Calculated properties

Q: What does r2SCAN give for the (100) AlB₂P₂As surface (No. 5) (15.4 Å film)?
A: The computed smallest direct gap is 0.769 eV.

Task: estimate the HSE06 result for the (010) Ge₃SSeTe surface (No. 8) (7.9 Å film).
Answer: computed smallest direct gap 1.310 eV

Q: What does MS2 give for a sheet of SiTe (Cmc21) (3 layers)?
A: The computed smallest direct gap is 0.814 eV.

Task: estimate the HSE03 result for the (001) Sc₃AlN₄ surface (No. 59) (12.3 Å film).
Answer: computed smallest direct gap 1.426 eV

Task: estimate the HSE06 result for the (110) Ba₄GeBr₄ surface (No. 12) (13.5 Å film).
Answer: computed smallest direct gap 1.055 eV

Q: What does r²SCAN+rVV10 give for a sheet of CaGe2As2 (R-3m) (2 layers)?
A: The computed smallest direct gap is 0.386 eV.

Task: estimate the HSE06 result for MgHg3SeTe3 (R3m).
Answer: computed smallest direct gap 0.166 eV

Q: What does HISS give for an ultrathin sheet of AuAsTe (No. 29) (2 layers)?
A: The computed smallest direct gap is 1.169 eV.